First-principles data

crystal & space group & system & theory & result \\
\hline
Zn2SnO4 & P4122 & In on Sn's site & DFT-r2SCAN & distance from the In atom to its nearest neighbour, O (charge +1) 2.09 Å; displacement of the In atom from the lattice site (charge +1) 0.31 Å; distance from the In atom to its nearest neighbour, O (charge 0) 2.11 Å; displacement of the In atom from the lattice site (charge 0) 0.01 Å; distance from the In atom to its nearest neighbour, O (charge -1) 2.10 Å; displacement of the In atom from the lattice site (charge -1) 0.04 Å \\
bixbyite lanthana & - & In$_{La}$ defect, 8a site, CN = 6 (O), d$_{avg}$ = 2.45 Å & DFT-r2SCAN & distance from the In atom to its nearest neighbour, O (charge +2) 2.13 Å; displacement of the In atom from the lattice site (charge +2) 0.39 Å; distance from the In atom to its nearest neighbour, O (charge +1) 2.20 Å; displacement of the In atom from the lattice site (charge +1) 0.15 Å; distance from the In atom to its nearest neighbour, O (charge 0) 2.29 Å; displacement of the In atom from the lattice site (charge 0) 0.00 Å \\